Computed values

We ran LAK on r2SCAN geometries on a Ga atom (neighbours O at 1.84, 1.85 and 1.89 Å; nearest metal Zn at 2.94 Å; 1.62 Å from the defect) with the most spin in its sphere at an O vacancy with one H 3.2 Å away (charge 0; as H on metal; the missing O was bonded to 2 Ga and 1 Zn; the metals nearest to the vacant site are Ga at 1.6 Å, Zn at 1.7 Å, Zn at 2.6 Å, Ga at 3.1 Å and Ga at 3.2 Å) in a-Ga-Zn-O (cation ratio Ga:Zn = 1:1) (remark: not checked against measurements; a learned potential made the glass; the isotropic part lacks core polarization; this form is never the stable one in HSE06) and found that its ⁶⁹Ga isotropic hyperfine coupling constant is 2011 MHz, its gallium-69 principal hyperfine value of least magnitude is 1931 MHz, its principal value of A(⁶⁹Ga) with the second-largest magnitude is 1932 MHz and its largest-magnitude principal component of the gallium-69 hyperfine interaction is 2169 MHz. We ran r²SCAN on the metal with the most spin at an O vacancy holding one H (charge 0; with one electron trapped on metals) in a-InGaZnO4 (cooling rate 270 K/ps) (remark: not checked against measurements; a learned potential made the glass; this method's Ga and In couplings were 30 to 70% too small in two measured radicals; the isotropic part lacks core polarization; such forms are almost never the stable ones; most sites may ionize in a larger cell) and found that its mean ⁶⁹Ga Fermi-contact hyperfine coupling across 5 sites where that is Ga is 1906 MHz, its minimum isotropic hyperfine coupling constant of ⁶⁹Ga over 5 sites where that is Ga is 1123 MHz, its max. A_iso(⁶⁹Ga) of 5 sites where that is Ga is 4092 MHz and its scatter (1σ) of the isotropic ⁶⁹Ga hyperfine coupling over 5 sites where that is Ga is 1233 MHz.